We ran SevenNet-0 (machine-learned potential) on hexagonal Lu5Sc3Te (space group P-62m) and found that its elastic Debye temperature θ_D is 147.5 K.